Calculated properties

Crystal & Space group & Case & Method & Remark & Result \\
\hline
the gas-phase reaction Co(CO)2(NO)(OH2) → Co(CO)(NO)(OH2) + CO & - & - & PBE0-D3(BJ) & - & Co-C internuclear distance to the outgoing ligand in the undissociated reactant 1.804 Å; summed Wiberg-Mayer bond order to the departing ligand 0.75; relaxed force constant of the dissociating bond 225 N/m; net Bader charge on the leaving group in the reactant -0.20 e; ΔE$_{elec}$ for dissociation into unrelaxed fragments 169 kJ mol⁻¹ \\
low-density a-InGaZnO$_4$ (ρ = 5.53 g/cm³) & - & O atom (bonded to 1 In, 1 Ga and 1 Zn; 1.62 Å from the defect) at interstitial H (charge -1; as a hydroxyl; nearest metals Ga at 2.3 Å, Zn at 2.4 Å, Zn at 2.7 Å, Ga at 2.8 Å and In at 2.9 Å) & r2SCAN & such values missed their lab check; a learned potential made the glass; metals trap two of the electrons, and in HSE06 such forms are almost never as stable as charge +1 & oxygen-17 quadrupolar coupling C_Q 3.92 MHz; quadrupolar asymmetry parameter η$_Q$ 0.45 \\
amorphous Al$_2$O$_3$ surface bearing 7.2 OH groups per nm² & - & reaction Si(nPr)Cl3 → Si(nPr)Cl2* + Cl* (Si(nPr)Cl3 = trichloro(propyl)silane), at a gas pressure of 10 Pa, in a 1.11 nm² simulation cell & transition-state theory on HSE06-D3(BJ)//r²SCAN+rVV10 & r2SCAN+rVV10 missed its lab check on sticking probabilities; includes a surface proton's move; one patch of a glass that a learned potential made; the slab has a lower form; with estimated vibrations & log10(k/s⁻¹) from the adsorbed state at 250 °C 4.1 \\
gaseous ReBr3 & - & name: rhenium tribromide & r²SCAN-D4//ωB97X-D3(BJ) & not checked against measurements & vertical ionization potential 8.26 eV; IE_ad 7.77 eV; vertical first electron affinity 2.37 eV; adiabatic electron affinity (EA_a) 2.35 eV; anion vertical detachment energy 2.79 eV \\
OH adsorbed on (CH$_3$)$_3$CN-precovered Mo(110) with 1.7 (CH$_3$)$_3$CN per nm² & - & cell cross-section 1.75 nm^2 & r²SCAN+rVV10//rev-vdW-DF2 & the same calculation in rev-vdW-DF2 missed its lab check on clean surfaces; the clean surface's cell may differ in width & change in adsorbate binding energy from the clean surface (positive = weakened, negative = strengthened) 0.01 eV \\
wurtzite GaN & P63mc & B on Ga's site next to interstitial H, charge +1, atom: N with 1 B at 1.52 Å and 3 Ga at 2.03 to 2.05 Å, 1.5 Å from the defect & HSE06 ΔSCF on r²SCAN geometries & such values missed their lab check & N 1s BE shift vs. pristine crystal 0.99 eV \\
dehydrated amorphous SiO$_2$ surface exposing strained silicon atoms and bearing 1.4 free OH groups per square nanometer & - & surface Si atom (bonded to 4 O, and to O of the adsorbate; 1.0 Å below the adsorbate-free surface's top heavy atom) beside intact adsorbed AlMe2(OiPr), at a coverage of 0.69/nm² & r²SCAN+rVV10 & one small patch, and a learned potential made the glass; the surface is metastable, as it has a lower form; at best metastable, as a reacted form is lower & shortest Si–O bond 1.68 Å; max. Si-O bond distance 1.79 Å; Si(surface)-O(adsorbate) bond distance 1.76 Å \\
bare monoclinic ZrO2(-111) & - & surface Zr atom (bonded to 6 O, and to Cl of the adsorbate; 1.2 Å below the adsorbate-free surface's top heavy atom; one of 4 alike) beside the adsorbed product of the step HfCl4 → HfCl3* + Cl*, coverage 0.75 per nm² & r²SCAN ΔSCF on r²SCAN+rVV10 geometries & its lab check passed, but had no case like this; its calibration, in a metal, may not carry over; the product may have lower forms; less sure for a transition metal in a compound & E$_B$(Zr 3d5/2) (adsorbate-free surface E$_{vac}$ = 0, calibrated to one experimental line) 186.89 eV \\
gaseous Zr(MeCp)Me & - & name: methyl(methylcyclopentadienyl)zirconium & ωB97X-D3(BJ) & - & shortest center-to-ligand Zr-C distance 2.275 Å; largest Zr–C separation between centre and ligand 2.560 Å; C-Zr-MeCp angle 170 degrees \\
gaseous methoxo(methyl)bis(methylcyclopentadienyl)hafnium (Hf(MeCp)2Me(OMe)) & - & C atom (bonded to 3 H and C; one of 2 alike), one molecule in free space & r²SCAN on r²SCAN+rVV10 geometries & - & net Bader charge of the carbon atom in the ground state 0.08 e; final-state partial charge on C from Bader analysis, including the charge of the core hole -1.12 e; CLS_max − CLS_min for C 1s over like atoms (initial state) 0.09 eV \\
Te(tBu)2 adsorbed on bare Cu(111) & - & coverage 0.67 per nm², intact & r²SCAN+rVV10 & - & adsorbate charge state from Bader charge analysis (net charge, electron gain negative) 0.17 e; ΔΦ$_{ads}$ -1.26 eV \\
CF$_2$(a) → CF(a) + F(a) on the Co(0001) facet & - & - & harmonic transition-state theory on r²SCAN+rVV10//rev-vdW-DF2 & the same calculation in rev-vdW-DF2 missed its lab check on barriers & log10(k$_f$/s⁻¹) at 200 °C 10.1; log10(k$_f$/s⁻¹) at 300 °C 10.6; log10(k$_f$/s⁻¹) at 400 °C 10.9; log10 of the reverse rate coefficient in s⁻¹ per surface site at 300 °C, for unit coverages of the reacting species -1.4 \\
pair of bare W(110) and, as its reference, amorphous SiO$_2$ with 4.1 OH/nm² & - & initial uptake of dichlorobis(cyclopentadienyl)hafnium with no inhibitor, gas-phase precursor at a pressure of 10 Pa & transition-state theory on rev-vdW-DF2//r²SCAN+rVV10 (no better than guessing on published processes) & this method missed its lab check on sticking probabilities; first steps on ideal surfaces, not a film's selectivity; one patch of a glass that a learned potential made; the reference surface relaxed to a lower form; the slab has a lower form; this approach missed its lab check on selectivity; uptake on SiO2 may be too low; uptake on W(110) may be too high & base-10 logarithm of the uptake rate on W(110) relative to SiO$_2$ at 150 °C 3.9; base-10 logarithm of the uptake rate on W(110) relative to SiO$_2$ at 250 °C 4.5; base-10 logarithm of the uptake rate on W(110) relative to SiO$_2$ at 350 °C 4.9 \\
4H-SiC & P6$_3$mc, #186 & Be substitutional on C, C(k) site, total magnetization 1 μ_B (q = -1) and 0 μ_B (q = -2) & HSE06 + one-dimensional multiphonon theory & the same atoms are lower as another defect; from an extrapolated curve; other routes probably dominate; such values missed their lab check badly, and real capture can be far faster & hole capture cross-section σ$_p$ at 300 K via direct multiphonon emission, defect charge q = -2 before capture 1.8e-23 cm²; hole capture cross-section σ$_p$ at 150 K via direct multiphonon emission, defect charge q = -2 before capture 1.1e-23 cm²; hole capture cross-section σ$_p$ at 450 K via direct multiphonon emission, defect charge q = -2 before capture 7e-23 cm²; hole trapping coefficient at 300 K via direct multiphonon emission, trap charge state -2 prior to capture 1.6e-16 cm³/s; apparent activation energy E$_σ$ for hole capture at charge -2, from the cross-section near 300 K 0.06 eV \\
Al-terminated θ-CuAl$_2$(001) surface with one Al atom at 2.3 Å depth replaced by Ag & - & - & RPBE on rescaled rev-vdW-DF2 geometries & the same calculation in rev-vdW-DF2 missed its lab check on pure metals & Ag-for-Al substitution energy vs. solid silver and aluminum 0.47 eV; impurity segregation energy, E(this site) − E(same site type 4.7 Å deep) 0.05 eV \\
gas-phase dissociative ionization e⁻ + IrMe2 → IrMe + CH3⁺ + 2 e⁻ & - & - & PBE0-D3(BJ)//ωB97X-D3(BJ) & not checked against measurements & minimum energy thermochemically required for the reaction at 0 K 12.68 eV \\
shandite-type Rh$_3$Pb$_2$S$_2$ & - & r2SCAN-optimized geometry & r²SCAN + SOC + Boltzmann transport with a constant mean free path & the same calculation in r2SCAN missed its lab check & weak-field ordinary Hall coefficient at 295 K with the magnetic field along the a axis -5.78 ×10⁻¹⁰ m³/C; normal Hall coefficient at 295 K in a weak magnetic field parallel to c (negative for n-type conduction) -2.74 ×10⁻¹⁰ m³/C; ordinary Hall coefficient R$_0$ in the weak-field limit at 295 K, averaged over directions (negative for electron-like carriers) -4.77 ×10⁻¹⁰ m³/C \\
HfO$_2$($\bar{1}$11) (monoclinic, hydroxylated, terminal OH 2.3/nm², bridging OH 2.3/nm²) & - & band of the bend of OH bonded to two Hf (mixed with the Hf-O stretch of OH bonded to two Hf; the 4th highest in wavenumber of 5 such; one mode per cell) at the reacting site after the step (O)2HfCl2* + H2O → (O)2HfCl(OH)* + HCl (earlier: HfCl4 binds at O-H and loses Cl as HCl, then the grafted group loses Cl as HCl to another O-H), supercell cross-section 1.3 nm² & rev-vdW-DF2 & such values missed their lab check in r2SCAN+rVV10; the product may have lower forms; less sure, as it couples to atoms that were held & ν̃_harm 612 cm^-1 \\
O at an interstitial site in amorphous In-Ga-Zn oxide (In:Ga:Zn = 1:1:2 at. ratio) & - & at a site where it rests at charge 0 as a peroxide ion, with O bonded to Zn at 1.98 Å, In at 2.30 Å, In at 2.33 Å, and O bonded to Zn at 2.05 Å, Zn at 2.30 Å & r2SCAN & a learned potential made the glass; not checked against measurements, and a related check on crystals missed; a single hole may be bound too weakly; one site in one model; the holes would rather be in the valence band & U_eff 0.59 eV \\
the reaction CH3C(CH)O* + O* → CH3C(C)O* + OH* on Ru(10-15) & - & - & r²SCAN+rVV10//rev-vdW-DF2 & the same calculation in rev-vdW-DF2 missed its lab check & ΔE‡ from the separately adsorbed reactants 1.41 eV \\
gaseous InH(OMe)⁻ & - & singlet, anion of: hydrido(methoxo)indium & ωB97X-D3(BJ) & - & central atom–ligand distance d(In–H) 1.909 Å; R_In–O 2.115 Å; bond angle ∠(H–In–O) 93 deg \\
hydrolytic cleavage in water of the silicon–chlorine bond on a halogen-etched silicon surface modeled as a SiH(SiH$_3$)$_2$–Cl cluster & - & associative reaction in pure water with 3 more waters included explicitly & ωB97M-V/C-PCM//B3LYP-D4 & this method missed its lab check; no saddle was found, so a constrained structure stands in for it & free energy of the Si–O bond-forming transition state TS1 relative to the isolated reactants at 25 °C 34.7 kJ mol⁻¹ \\
CH$_3$O(ads) on tetragonal MoSi$_2$(112), Si termination & - & cell cross-section 1.24 nm^2 & rev-vdW-DF2 & the surface itself rearranges; may be far too high, as forms that rebuild the surface were set aside & WF at 10.5 per nm² 2.91 eV; adsorbate Bader charge, averaged over the adlayer, at 10.5 adsorbates/nm² -0.82 e; WF at 11.3 per nm² 2.90 eV; adsorbate Bader charge, averaged over the adlayer, at 11.3 adsorbates/nm² -0.82 e; WF at 12.9 per nm² 2.50 eV; adsorbate Bader charge, averaged over the adlayer, at 12.9 adsorbates/nm² -0.82 e \\
OSiO adsorbed on Si-terminated TaSi2(10-12) & - & - & r²SCAN+rVV10//rev-vdW-DF2 & the same calculation in rev-vdW-DF2 missed its lab check & formation energy relative to H$_2$O(g), SiH$_4$(g) and H$_2$(g) -2.45 eV \\
gaseous Si(OMe)3(StBu)⁻ & - & doublet, in loosely held pieces, anion of: (tert-butanethiolato)trimethoxysilane & ωB97X-D3(BJ) & - & Hirshfeld atomic charge of Si 0.40 e; spin population (Hirshfeld) of the silicon atom 0.00 \\
*CH$_3$NCH$_2$ → *CH$_3$N + *CH$_2$ on the Si-terminated (111) facet of CoSi$_2$ & - & - & harmonic transition-state theory on rev-vdW-DF2 & this method missed its lab check on barriers & log10(k$_f$/s⁻¹) at 200 °C 3.3; log10(k$_f$/s⁻¹) at 300 °C 5.1; log10(k$_f$/s⁻¹) at 400 °C 6.3; log10 of the reverse rate coefficient in s⁻¹ per surface site at 300 °C, for unit coverages of the reacting species 5.4; log10 γ at 300 °C, γ = reaction probability per gas-surface collision -0.8 \\
In-Ga-Zn oxide (amorphous, 1:3:2 metal atomic ratio) & - & In atom (with a share of the trapped electrons; neighbours O at 2.14, 2.20 and 2.23 Å; nearest metal Ga at 2.60 Å; 2.33 Å from the defect) at an O vacancy holding one H (charge -1; as H on metal; the missing O was bonded to 1 In, 1 Ga and 1 Zn; nearest metals Zn at 1.8 Å, In at 2.3 Å, Ga at 2.8 Å, Zn at 3.2 Å and Ga at 3.5 Å) & LAK ΔSCF on r²SCAN geometries & not checked against measurements; a learned potential made the glass; metals trap two of the electrons, and in HSE06 such forms are almost never as stable as charge +1; includes a lasting rearrangement of the glass; without the cell's charged background, about 0.2 eV higher per unit of positive charge & ΔE$_B$(In 3d) with respect to the pristine-film In average -0.16 eV \\
amorphous In-Ga oxide (In:Ga = 3:1) & - & O atom (of a hydroxyl; neighbours In at 2.10 Å (which has 4 O), In at 2.21 Å (6 O); H at 0.983 Å; 0.98 Å from the defect) at interstitial H (charge -1; as a hydroxyl; nearest metals In at 2.6 Å, In at 2.8 Å, In at 2.8 Å, In at 2.9 Å and Ga at 3.0 Å) & LAK ΔSCF on r²SCAN geometries & a learned potential made the glass; the structure isn't a minimum in HSE06; it may ionize in a larger cell; metals trap two of the electrons, and in HSE06 such forms are almost never as stable as charge +1; includes a lasting rearrangement of the glass; without the cell's charged background, about 0.2 eV higher per unit of positive charge & ΔE$_B$(O 1s) with respect to the pristine-film O average 0.45 eV \\
reaction CH$_2$C* + O* → CHC* + OH* on the Pt(111) surface & - & - & r²SCAN+rVV10//rev-vdW-DF2 & the same calculation in rev-vdW-DF2 missed its lab check & ΔE‡ from the separately adsorbed reactants 1.62 eV \\
Al(CH3)Cp adsorbed on Al/Ni-terminated NiAl(110) & - & - & r²SCAN+rVV10//rev-vdW-DF2 & the same calculation in rev-vdW-DF2 missed its lab check & formation energy relative to Al(s), CH$_4$(g) and H$_2$(g) 5.89 eV \\
clean TiN(100) & - & surface N atom (bonded to 5 Ti, and to Zr of the adsorbate; 0.2 Å above the adsorbate-free surface's top heavy atom) beside intact adsorbed ZrCp(NMe2)3, at a coverage of 0.86/nm² & r²SCAN on r²SCAN+rVV10 geometries & - & net Bader charge of the nitrogen atom in the ground state -1.88 e; final-state partial charge on N from Bader analysis, including the charge of the core hole -1.56 e \\
Al$_3$O$_3$N with an amorphous structure & - & one He atom, lowest-energy solute site in one amorphous cell, centred 2.26 Å from the nearest atom of the solute-free host, minimum solute–host separation r(He–O) = 2.33 Å & r²SCAN on r²SCAN+rVV10 geometries & not checked against measurements; a learned potential made the glass & solution energy (relative to the free gas, negative if bound) 0.53 eV \\